Simulation summary

At the PBEsol level, HfTaCSi in R3m (at the lattice parameters of HfMoCSi) shows an average nearest-neighbor distance of 2.306 angstrom and a mean distance between the tantalum site and the 3 closest atoms of 2.176 angstrom.
At the PBE level, ScPd₃ in Pm-3m (at the lattice parameters of LaPd₃) shows an average nearest-neighbor distance of 2.991 angstrom and a mean distance between the scandium site and the 12 closest atoms of 2.991 angstrom.